First-principles data

With r2SCAN+rVV10, we obtain for the band of the Hf-Cl stretch of Cl bonded to Hf (mixed with the motion of the slab's own bonds; the lower in wavenumber of 2 such; one mode per cell) at the reacting site after the step N-H* + HfCl4 → N-HfCl3* + HCl on Si(100)-(2×1) with 0.5 ML NH$_2$ and 0.5 ML H (one of each on every dimer, NH$_2$ all on one side of the row) (1.2 nm² per periodic cell) (remark: the product may have lower forms) a mean length of the stretching bonds of 2.406 Å and a Cartesian force constant between the bond's two atoms (along the bond) of 9.0 eV/Å².

With r2SCAN+rVV10, we obtain for the band of the Hf-O stretch of OH bonded to Hf (one mode per cell) at the reacting site after the step Hf-O-H* + SiH3(NiPr2) → Hf-O-SiH3* + HNiPr2 (earlier: HfCl4 binds at O-H and loses Cl as HCl, then H2O replaces the grafted group's Cl with OH, releasing HCl (three times)) on α-cristobalite SiO2(101) with 4.9 single silanols per nm² (1.6 nm² cell) (remark: the product may have lower forms) a mean length of the stretching bonds of 2.023 Å and a Cartesian force constant between the bond's two atoms (along the bond) of 14.6 eV/Å².